Simulation summary

formula, space group, case, functional, result
Mg3P2O8, "Cmce, orthorhombic", -, mBJ, theoretical smallest valence-to-conduction band gap at the same k-point 7.737 eV
ordered Ta0.5Nb0.5Co2, "P-3m1, trigonal", -, DFT-r2SCAN, c33 240.4 GPa; c44 48.14 GPa; Voigt-Reuss-Hill Poisson ratio ν_VRH 0.369; longitudinal wave velocity of the polycrystalline aggregate 4.776 km s⁻¹; transverse elastic wave velocity in the polycrystal 2.175 km s⁻¹; θD from the mean sound velocity 310.6 K
Ag3Mn3VTe8, R-3m, -, PBEsol+DMFT, theoretical bandgap 0.00 eV
In3S4, Cmmm, -, DFT-r2SCAN, θD from the mean sound velocity 312.4 K
C4H14Br2CoN2O6, "P21/c, monoclinic", -, DFT-PBEsol, lowest zone-center optical phonon frequency (negative if imaginary) 41.75 cm-1
SnGeS3, -, nanosheet, DFT-r2SCAN, lattice parameter along the a axis 6.828 Å; b-axis lattice constant 10.83 Å; ⟨dNN⟩ 2.290 Å; distance between the outermost atomic planes 7.199 Å; d_min(S–first shell) 2.199 Å; maximum first-shell S–neighbour separation r_max 2.232 Å
Cu2Rh5, "Immm, orthorhombic", +1.2% uniaxial strain along [001], DFT-PBEsol, V/N 13.0 Å3/atom
Sc2MgO4, "Cmce, orthorhombic", on the lattice of MgLu2O4, HSE06+BSE, binding energy E_bind of the lowest momentum-direct exciton 0.540 eV; refractive index at 589 nm including excitonic effects 2.108
RhPd3La4, "P-1, triclinic", +1% biaxial strain in the (001) plane, MACE-MPA-0 (machine-learned potential), V/N 25.8 Å3/atom
CaB2O4, Cccm, -, SCAN, theoretical bandgap 6.02 eV
ordered SnS0.4Se1.6, "C2/m, monoclinic", -, AK13, theoretical smallest valence-to-conduction band gap at the same k-point 1.539 eV
ReB2, "P63/mmc, hexagonal", -, DFT (LDA), V/N 8.6 Å3/atom